Simulation summary

r2SCAN gives the (111) surface of Ni2As (Fm-3m) (15.6 Å film) a work function φ of 4.8 eV. PET-OMat-S (machine-learned potential) predicts that a neutral aluminum antisite on the iridium site in tetragonal IrCuAl₆ (P4/mmm) (32-atom host supercell, chemical potentials taken from the elemental phases) has a ΔEf of 2.1 eV.